Computed values

Crystal; Case; Method; Remark; Desorption energy of the etch product [eV]
amorphous Al2O3 film surface carrying 7.2 fluorine atoms per nm²; reaction Al(acac)2* + F* → Al vacancy + AlF(acac)2(g) at a top Al atom (originally bonded to 2 O and 2 F), 1.11 nm² cell; r²SCAN+rVV10; "not checked against measurements; crowded by its periodic images; one patch of a glass that a learned potential made; the surface is metastable, as it has a lower form"; 3.03
five-coordinate site of α-AlF3(01-12); reaction Al(Me2amd)3* → Al vacancy + Al(Me2amd)3(g) (Me2amd = N,N'-dimethylacetamidinate) at a top Al atom (originally bonded to 5 F), 1.92 nm² cell; RPBE//r²SCAN+rVV10; "not checked against measurements; a state may be metastable"; -0.11